{"compound": "apatite-type calcium vanadate fluoride", "method": "r2SCAN meta-GGA", "V_zz(V) [×10²¹ V/m²]": -2.27, "(V_xx − V_yy)/V_zz at the V site": 0.90, "V quadrupolar coupling constant C_Q (absolute value) [MHz]": 2.85, "maximum vanadium nuclear quadrupole resonance (NQR) frequency [MHz]": 0.558, "V_zz(F) [×10²¹ V/m²]": -2.34, "(V_xx − V_yy)/V_zz at the F site": 0.00}
{"compound": "Ti11Rh4Zn9", "space_group": "Cmmm", "method": "r2SCAN meta-GGA", "V_zz(Rh) [×10²¹ V/m²]": -9.37, "(V_xx − V_yy)/V_zz at the Rh site": 0.77}
{"compound": "Rb₂CuV₂O₄(PO₄)₂", "space_group": "P2₁/c", "method": "r2SCAN+U", "V_zz(P) [×10²¹ V/m²]": -1.36, "(V_xx − V_yy)/V_zz at the P site": 0.79}
{"compound": "Au8InSi2", "space_group": "C2/m", "method": "r2SCAN meta-GGA", "V_zz(In) [×10²¹ V/m²]": 20.8, "(V_xx − V_yy)/V_zz at the In site": 0.08, "In quadrupolar coupling constant C_Q (absolute value) [MHz]": 388, "maximum indium nuclear quadrupole resonance (NQR) frequency [MHz]": 64.6, "V_zz(Si) [×10²¹ V/m²]": -2.20, "(V_xx − V_yy)/V_zz at the Si site": 0.95}
{"compound": "Ti₅Ga₂Sb₂", "space_group": "Cmce", "method": "r2SCAN meta-GGA", "V_zz(Ga) [×10²¹ V/m²]": 2.68, "(V_xx − V_yy)/V_zz at the Ga site": 0.01, "Ga quadrupolar coupling constant C_Q (absolute value) [MHz]": 11.1, "maximum gallium nuclear quadrupole resonance (NQR) frequency [MHz]": 5.54, "V_zz(Sb) [×10²¹ V/m²]": 8.03, "(V_xx − V_yy)/V_zz at the Sb site": 0.65}
{"compound": "Cs₃AcBi₂Se₆", "space_group": "C2/m", "method": "r2SCAN+rVV10", "V_zz(Bi) [×10²¹ V/m²]": -1.97, "(V_xx − V_yy)/V_zz at the Bi site": 0.13, "Bi quadrupolar coupling constant C_Q (absolute value) [MHz]": 20.1, "maximum bismuth nuclear quadrupole resonance (NQR) frequency [MHz]": 3.35, "V_zz(Ac) [×10²¹ V/m²]": 14.4, "(V_xx − V_yy)/V_zz at the Ac site": 0.06}
{"compound": "Rb2Pb2Te2S", "space_group": "C2/m", "method": "r2SCAN+rVV10", "V_zz(Te) [×10²¹ V/m²]": 14.0, "(V_xx − V_yy)/V_zz at the Te site": 0.30, "V_zz(S) [×10²¹ V/m²]": 8.55, "(V_xx − V_yy)/V_zz at the S site": 0.41, "S quadrupolar coupling constant C_Q (absolute value) [MHz]": 14.3, "maximum sulfur nuclear quadrupole resonance (NQR) frequency [MHz]": 7.37}
{"compound": "La₃Au₄Zn₂", "space_group": "C2/m", "method": "r2SCAN meta-GGA", "V_zz(Zn) [×10²¹ V/m²]": 10.1, "(V_xx − V_yy)/V_zz at the Zn site": 0.02, "Zn quadrupolar coupling constant C_Q (absolute value) [MHz]": 29.9, "maximum zinc nuclear quadrupole resonance (NQR) frequency [MHz]": 8.96}
{"compound": "MgHfSb", "space_group": "P4/nmm", "method": "r2SCAN meta-GGA", "V_zz(Mg) [×10²¹ V/m²]": -1.67, "(V_xx − V_yy)/V_zz at the Mg site": 0.00, "Mg quadrupolar coupling constant C_Q (absolute value) [MHz]": 8.03, "maximum magnesium nuclear quadrupole resonance (NQR) frequency [MHz]": 2.41, "V_zz(Hf) [×10²¹ V/m²]": 10.6, "(V_xx − V_yy)/V_zz at the Hf site": 0.00}
{"compound": "Pr₃CCl₅", "space_group": "C2/c", "method": "r2SCAN+rVV10", "V_zz(C) [×10²¹ V/m²]": 0.63, "(V_xx − V_yy)/V_zz at the C site": 0.12}
{"compound": "Rb₂TiSeS₂", "space_group": "Cmcm", "method": "r2SCAN+rVV10", "V_zz(Rb) [×10²¹ V/m²]": 3.58, "(V_xx − V_yy)/V_zz at the Rb site": 0.88, "Rb quadrupolar coupling constant C_Q (absolute value) [MHz]": 11.6, "maximum rubidium nuclear quadrupole resonance (NQR) frequency [MHz]": 6.48, "V_zz(Ti) [×10²¹ V/m²]": 2.32, "(V_xx − V_yy)/V_zz at the Ti site": 0.63}
{"compound": "La₂MgIr₃As₄", "space_group": "P4̄m2", "method": "r2SCAN meta-GGA", "V_zz(La) [×10²¹ V/m²]": -1.67, "(V_xx − V_yy)/V_zz at the La site": 0.90, "La quadrupolar coupling constant C_Q (absolute value) [MHz]": 8.34, "maximum lanthanum nuclear quadrupole resonance (NQR) frequency [MHz]": 1.63, "V_zz(Mg) [×10²¹ V/m²]": 0.00}
{"compound": "Zr₄C₂BiSb", "space_group": "P6̄m2", "method": "r2SCAN meta-GGA", "V_zz(Sb) [×10²¹ V/m²]": -21.2, "(V_xx − V_yy)/V_zz at the Sb site": 0.00, "Sb quadrupolar coupling constant C_Q (absolute value) [MHz]": 278, "maximum antimony nuclear quadrupole resonance (NQR) frequency [MHz]": 83.5}
{"compound": "Ba₂FeScAsO₃", "space_group": "P4/nmm", "method": "r2SCAN meta-GGA", "V_zz(As) [×10²¹ V/m²]": 1.46, "(V_xx − V_yy)/V_zz at the As site": 0.05, "As quadrupolar coupling constant C_Q (absolute value) [MHz]": 11.0, "maximum arsenic nuclear quadrupole resonance (NQR) frequency [MHz]": 5.48}
{"compound": "Cs3Pu(PO4)2", "space_group": "C2/m", "method": "r2SCAN+U", "V_zz(P) [×10²¹ V/m²]": -2.05, "(V_xx − V_yy)/V_zz at the P site": 0.12}
{"compound": "Sn(OH)Cl", "space_group": "C2/m", "method": "r2SCAN+rVV10", "V_zz(H) [×10²¹ V/m²]": 4.09, "(V_xx − V_yy)/V_zz at the H site": 0.03, "H quadrupolar coupling constant C_Q (absolute value) [MHz]": 0.283, "maximum hydrogen nuclear quadrupole resonance (NQR) frequency [MHz]": 0.214, "V_zz(Cl) [×10²¹ V/m²]": -6.53, "(V_xx − V_yy)/V_zz at the Cl site": 0.26}
{"compound": "Fr₄Tl₅As", "space_group": "I4", "method": "r2SCAN meta-GGA", "V_zz(Fr) [×10²¹ V/m²]": 6.56, "(V_xx − V_yy)/V_zz at the Fr site": 0.73, "V_zz(As) [×10²¹ V/m²]": 3.59, "(V_xx − V_yy)/V_zz at the As site": 0.00, "As quadrupolar coupling constant C_Q (absolute value) [MHz]": 27.0, "maximum arsenic nuclear quadrupole resonance (NQR) frequency [MHz]": 13.5}
{"compound": "RbRuAsO₆", "space_group": "P312", "method": "r2SCAN meta-GGA", "V_zz(O) [×10²¹ V/m²]": 8.16, "(V_xx − V_yy)/V_zz at the O site": 0.68, "O quadrupolar coupling constant C_Q (absolute value) [MHz]": 5.05, "maximum oxygen nuclear quadrupole resonance (NQR) frequency [MHz]": 1.41}
{"compound": "C₁₆H₁₇NO₄", "space_group": "P2₁", "method": "r2SCAN+rVV10", "V_zz(N) [×10²¹ V/m²]": -7.44, "(V_xx − V_yy)/V_zz at the N site": 0.46, "N quadrupolar coupling constant C_Q (absolute value) [MHz]": 3.68, "maximum nitrogen nuclear quadrupole resonance (NQR) frequency [MHz]": 3.18}
{"compound": "Tl₄SClF", "space_group": "P2₁/m", "method": "r2SCAN+rVV10", "V_zz(S) [×10²¹ V/m²]": -1.66, "(V_xx − V_yy)/V_zz at the S site": 0.80, "S quadrupolar coupling constant C_Q (absolute value) [MHz]": 2.79, "maximum sulfur nuclear quadrupole resonance (NQR) frequency [MHz]": 1.54, "V_zz(Cl) [×10²¹ V/m²]": -2.00, "(V_xx − V_yy)/V_zz at the Cl site": 0.18}
{"compound": "Rb₃MnSc₃S₈", "space_group": "R3̄m", "method": "r2SCAN+rVV10", "V_zz(Rb) [×10²¹ V/m²]": -9.77, "(V_xx − V_yy)/V_zz at the Rb site": 0.27, "Rb quadrupolar coupling constant C_Q (absolute value) [MHz]": 31.5, "maximum rubidium nuclear quadrupole resonance (NQR) frequency [MHz]": 15.9, "V_zz(Mn) [×10²¹ V/m²]": -0.28, "(V_xx − V_yy)/V_zz at the Mn site": 0.04}
{"compound": "Sr4Bi4Mn2Nb4O23", "space_group": "C2/m", "method": "r2SCAN+U", "V_zz(Nb) [×10²¹ V/m²]": -2.73, "(V_xx − V_yy)/V_zz at the Nb site": 0.92, "Nb quadrupolar coupling constant C_Q (absolute value) [MHz]": 21.2, "maximum niobium nuclear quadrupole resonance (NQR) frequency [MHz]": 3.27}
{"compound": "Sc₃GaAl₃", "space_group": "Imm2", "method": "r2SCAN meta-GGA", "V_zz(Ga) [×10²¹ V/m²]": 6.49, "(V_xx − V_yy)/V_zz at the Ga site": 0.24, "Ga quadrupolar coupling constant C_Q (absolute value) [MHz]": 26.8, "maximum gallium nuclear quadrupole resonance (NQR) frequency [MHz]": 13.5}
{"compound": "orthorhombic MnFeP", "space_group": "Pnma", "method": "r2SCAN meta-GGA", "V_zz(P) [×10²¹ V/m²]": 2.67, "(V_xx − V_yy)/V_zz at the P site": 0.64}